First-principles data

Formula	Symmetry	System	Functional	Result
Sr2Cr3O8	P-1, No. 2	T = 300 K	r2SCAN+U	a-axis lattice thermal conductivity of a single 100 nm grain 5.4 W/m·K; grain-interior phonon thermal conductivity parallel to b at 100 nm grain size 4.7 W/m·K; lattice thermal conductivity κL of an individual 100 nm crystallite along the c axis 4.0 W/m·K
Ca2SnS4	Pnma	at 600 K	r2SCAN+rVV10	lattice component of thermal conductivity (κl) 1.8 W/m·K; isotope-pure lattice thermal conductivity (LTC) 1.8 W/m·K; κL at 100 nm grain size 1.4 W/m·K; phonon thermal diffusivity Dph 1.2 mm²/s; constant-volume heat capacity 1.53 MJ/(m³ K); Cv-weighted anharmonic phonon linewidth as % of frequency 3.7